| Compound | Space group | Case | Method | Remark | Surface energy per unit area [J m-2] |
|---|---|---|---|---|---|
| cubic RuSeTe(110) surface | No. 198 | - | r²SCAN | - | 1.2 |
| Cu3SeI2 | Imm2 | (010) surface | r²SCAN | - | 0.1 |
| cubic AgO3W(211) surface | No. 221 | - | r²SCAN | perhaps lowered by a distortion | 1.0 |
| monoclinic AuCs2H2(211) surface | No. 11 | - | r2SCAN+rVV10 | perhaps lowered by a distortion | 0.2 |
| tetragonal CuGeSeSi2TaZr(001) surface | No. 129 | - | r²SCAN | - | 0.1 |
| orthorhombic Ba2O7Sb2(121) surface | No. 74 | - | r²SCAN | may be polar | 1.2 |
| tetragonal N5V4(001) surface | No. 87 | - | r²SCAN | - | 1.0 |
| orthorhombic Ge8Mn11(001) surface | No. 62 | - | r²SCAN | - | 1.2 |
| orthorhombic La2MnN3(011) surface | No. 71 | - | r2SCAN+rVV10 | may be polar | 1.5 |
| orthorhombic Ru5Si4(019) surface | No. 62 | - | r²SCAN | - | 2.0 |
| hexagonal Os2Zr(11-23) surface | No. 194 | - | r²SCAN | - | 2.9 |
| triclinic Ge3Lu8O20Ru(010) surface | No. 1 | - | r²SCAN | may be polar | 1.1 |